Simulation summary

When ThNi3Pt2 (R3m) is calculated with r2SCAN, the density ρ is 14.19 g/cm³, the formation energy with respect to competing phases is 111 meV/atom, the cohesive energy of the solid is 5.78 eV per atom and the density of states at the Fermi energy is 0.83 per eV per atom.
When TiSCl (P1, triclinic) is calculated with r2SCAN+U+rVV10, the highest magnetic moment on any atom is 0.80 Bohr magnetons, the saturation magnetic polarisation Js is 0.00 T and the energetic preference for ferromagnetism over the lowest-lying alternative ordering is -0.7 meV per magnetic atom.
We ran r2SCANh on Sr2CrOsO6 (P4/mcc, tetragonal) and found that its cell volume per atom is 11.8 Å3/atom.
When Mg6Ti8Nb4N17 (I41/a, tetragonal) is calculated with r2SCAN, the calculated E_gap is 0.00 eV.